First-principles data

1. hydroxylated (-111) surface of monoclinic HfO2 with 2.3 terminal and 2.3 bridging OH groups per nm², W atom (bonded to 6 Cl, and to O of the surface) of intact adsorbed WCl6, surface concentration Γ = 0.76 nm⁻²: r²SCAN ΔSCF on r²SCAN+rVV10 geometries (remark: not checked against measurements; at best metastable, as a reacted form is lower; a bond of the surface opens; less sure for a transition metal in a compound) W 4f7/2 XPS shift due to initial-state effects, relative to W with 6 bonded Cl neighbors in WCl6 vapor -0.71 eV
2. a rearranged form of bare β-Si3N4(0001), after adsorbing 4.0 Cl per nm², 1.50 nm² cell: rev-vdW-DF2//r²SCAN+rVV10 (remark: a rebuilt layer, which a real surface needn't reach) change in vacuum level on surface modification, aligned to the potential in the slab interior 0.14 eV
3. amorphous In-Ga-O with In:Ga = 1:2, O atom (neighbours Ga at 1.86 Å (which has 4 O), Ga at 1.91 Å (4 O), In at 2.16 Å (5 O)), quenched, defect-free, sample ID 1, 1 eV broadening applied, energy calibrant: measured ZnO peak: LAK with a full core hole on r²SCAN geometries (remark: such values missed their lab check; a learned potential made the glass) O K-edge absorption threshold (taken at a cross-section of 0.25 Mb) 532.43 eV, normalized first moment of the O K-edge XAS spectrum over 528–548 eV 538.33 eV, E_peak (O K-edge XAS, peak 1 of 3) 534.0 eV, O K-edge absorption peak energy (2nd of 3 peaks) 536.6 eV, O K-edge XANES peak position (peak 3 of 3) 539.0 eV
4. NbSi2 [P6222], P trapped at a vacancy of Si, P next to 5 Nb and 7 Si: r2SCAN (remark: rough, from a coarse k-mesh) relaxation volume ΔV_rel -1.4 Å^3